Computed values

When Pd8SnAs2 (C2/m) is calculated with DFT-r2SCAN, the absorptive part of the interband relative permittivity at 0.5 eV is 58, the absorptive part of the interband relative permittivity at 0.75 eV is 42, the absorptive part of the interband relative permittivity at 1 eV is 34, the absorptive part of the interband relative permittivity at 1.25 eV is 27, the absorptive part of the interband relative permittivity at 1.5 eV is 24 and the absorptive part of the interband relative permittivity at 2 eV is 18.
We ran DFT-r2SCAN on Hf6RhZn5 (Immm) and found that its absorptive part of the interband relative permittivity at 0.5 eV is 52, its absorptive part of the interband relative permittivity at 0.75 eV is 46, its absorptive part of the interband relative permittivity at 1 eV is 45, its absorptive part of the interband relative permittivity at 1.25 eV is 35, its absorptive part of the interband relative permittivity at 1.5 eV is 28 and its absorptive part of the interband relative permittivity at 2 eV is 22.
When Nb3 Ti1 (P4/mmm) is calculated with DFT-r2SCAN, the absorptive part of the interband relative permittivity at 0.5 eV is 148, the absorptive part of the interband relative permittivity at 0.75 eV is 55, the absorptive part of the interband relative permittivity at 1 eV is 31, the absorptive part of the interband relative permittivity at 1.25 eV is 22, the absorptive part of the interband relative permittivity at 1.5 eV is 17 and the absorptive part of the interband relative permittivity at 2 eV is 13.
We ran DFT-r2SCAN on VCuAl2 (P4/mmm) and found that its absorptive part of the interband relative permittivity at 0.5 eV is 27, its absorptive part of the interband relative permittivity at 0.75 eV is 46, its absorptive part of the interband relative permittivity at 1 eV is 30, its absorptive part of the interband relative permittivity at 1.25 eV is 19, its absorptive part of the interband relative permittivity at 1.5 eV is 17 and its absorptive part of the interband relative permittivity at 2 eV is 18.
We ran DFT-r2SCAN on Al1 C2 Mn4 Zn1 (P6̄m2) and found that its absorptive part of the interband relative permittivity at 3 eV is 14 and its absorptive part of the interband relative permittivity at 5 eV is 12.
We ran DFT-r2SCAN on Zr2Ni9Sb (P4/mmm) and found that its absorptive part of the interband relative permittivity at 3 eV is 21 and its absorptive part of the interband relative permittivity at 5 eV is 7.0.
When Y3Si4 (Cmcm) is calculated with DFT-r2SCAN, the absorptive part of the interband relative permittivity at 0.5 eV is 37, the absorptive part of the interband relative permittivity at 0.75 eV is 28, the absorptive part of the interband relative permittivity at 1 eV is 24, the absorptive part of the interband relative permittivity at 1.25 eV is 26, the absorptive part of the interband relative permittivity at 1.5 eV is 33 and the absorptive part of the interband relative permittivity at 2 eV is 20.
We ran DFT-r2SCAN on Pd1 Zn2 Zr2 (C2/m) and found that its absorptive part of the interband relative permittivity at 3 eV is 13 and its absorptive part of the interband relative permittivity at 5 eV is 7.2.